Calculated properties

aqueous oxidation of the Si-Sb bond of Si(OH)3-SbH2 (a cluster model of antimony-doped silicon) by H2O2, multistep oxidation in 1 M etchant with 3 extra explicit solvent waters by r2SCAN-D4/SMD//B3LYP-D4 (remark: this method missed its lab check) -> free energy of the pre-reaction complex with respect to the isolated reactants at 25 °C 11.1 kJ/mol, free energy of the adduct intermediate relative to the isolated reactants at 25 °C 53.0 kJ/mol, ΔG(TS2) vs. separated reactants (Sb–O forming, Si–Sb and O–O breaking, H transfer, 25 °C) 50.3 kJ/mol, G(product complex) − G(separated reactants) at 25 °C -420.1 kJ/mol
reaction of TiF₄ with HBr to form TiBrF₃ and HF in the gas phase by ωB97M-V//ωB97X-D3(BJ) (remark: this method missed its lab check on activation energies) -> enthalpy barrier at 298 K with respect to the free reactants on the singlet potential energy surface 53.2 kJ/mol